Computed values

When a (110) slab of La3Zn2 in No. 139 (7.9-Å-thick slab) is calculated with vdW-DF3-opt2 (remark: doubtful), the density of states N(E) averaged over approximately E_F ± 0.2 eV is 0.918 states/eV per atom.

We ran DFT-LDA on a (110) slab of MgSc2Ni in No. 123 (4.5-Å-thick slab) and found that its density of states N(E) averaged over approximately E_F ± 0.2 eV is 1.007 states/eV per atom.